Simulation summary

Task: estimate the r2SCAN+SOC result for C9H20Cl2N2O5Pt [P-1].
Answer: VB spin splitting 0.00 meV, valence-band spin-splitting coefficient α 0.00 eV Å, spin splitting of the conduction band 0.00 meV and spin-splitting parameter α of the conduction band 0.00 eV Å

Task: estimate the r2SCAN+SOC result for Tl2H2Se [C2/m, #12].
Answer: VB spin splitting 0.00 meV, valence-band spin-splitting coefficient α 0.00 eV Å, spin splitting of the conduction band 0.00 meV and spin-splitting parameter α of the conduction band 0.00 eV Å

Q: What does r2SCAN+SOC give for BiSbBr6 [C2]?
A: The VB spin splitting is 7 meV, the valence-band spin-splitting coefficient α is 0.09 eV Å, the spin splitting of the conduction band is 21 meV and the spin-splitting parameter α of the conduction band is 0.18 eV Å.

Task: estimate the r2SCAN+SOC result for Rb2Cu2HfSe4 [C2/m].
Answer: VB spin splitting 0.00 meV, valence-band spin-splitting coefficient α 0.00 eV Å, spin splitting of the conduction band 0.00 meV and spin-splitting parameter α of the conduction band 0.00 eV Å

Q: What does r2SCAN+SOC give for CaGa2Se4 (calcium selenogallate) [Cccm, #66]?
A: The VB spin splitting is 0.00 meV, the valence-band spin-splitting coefficient α is 0.00 eV Å, the spin splitting of the conduction band is 0.00 meV and the spin-splitting parameter α of the conduction band is 0.00 eV Å.

Q: What does r2SCAN+SOC give for NaCuScCl5 [C2/c]?
A: The VB spin splitting is 0.00 meV, the valence-band spin-splitting coefficient α is 0.00 eV Å, the spin splitting of the conduction band is 0.00 meV and the spin-splitting parameter α of the conduction band is 0.00 eV Å.

Q: What does r2SCAN+SOC give for MgCO3 (magnesium carbonate) [Pnma, #62]?
A: The VB spin splitting is 0.00 meV, the valence-band spin-splitting coefficient α is 0.00 eV Å, the spin splitting of the conduction band is 0.00 meV and the spin-splitting parameter α of the conduction band is 0.00 eV Å.

Q: What does r2SCAN+SOC give for GaAlN2 [Pmc21]?
A: The VB spin splitting is 7 meV, the valence-band spin-splitting coefficient α is 0.21 eV Å and the spin splitting of the conduction band is 0.00 meV.